When a defect pair of an arsenic-site vacancy and beryllium incorporated on the gallium sublattice (V_As–Be_Ga) in zinc-blende GaAs in No. 216 (charge -1, spin 1/2, about Cs symmetry, nucleus: Be with 3 As at 2.20 to 2.21 Å, part of the defect, 4.31 Å from the atom with the most spin) is calculated with HSE06 hybrid DFT (remark: this charge is never the stable one), the smallest-magnitude principal ⁹Be hyperfine value is 0.04 MHz, the principal ⁹Be hyperfine coupling of middle magnitude is 0.07 MHz and the largest in absolute value of the three ⁹Be principal hyperfine couplings is -0.21 MHz.
When beryllium incorporated on the gallium sublattice (Be_Ga) in monoclinic Ga2O3 (charge +1, spin 1, on the Ga site with 4 O at a mean 1.84 Å, about C1 symmetry, nucleus: Be with 4 O at 1.59 to 1.79 Å, part of the defect, 1.79 Å from the atom with the most spin) is calculated with HSE06 hybrid DFT (remark: a lower, rearranged state exists), the smallest-magnitude principal ⁹Be hyperfine value is 2.16 MHz, the principal ⁹Be hyperfine coupling of middle magnitude is 2.72 MHz and the largest in absolute value of the three ⁹Be principal hyperfine couplings is 4.33 MHz.
We ran HSE06 hybrid DFT on a defect pair of beryllium incorporated on the gallium sublattice and beryllium incorporated on the gallium sublattice (Be_Ga–Be_Ga) in hexagonal GaN (charge -1, spin 1/2, about Cs symmetry, nucleus: Be with 4 N at 1.77 to 1.83 Å, part of the defect, 1.77 Å from the atom with the most spin) and found that its smallest-magnitude principal ⁹Be hyperfine value is 1.96 MHz, its principal ⁹Be hyperfine coupling of middle magnitude is 5.06 MHz and its largest in absolute value of the three ⁹Be principal hyperfine couplings is 5.60 MHz.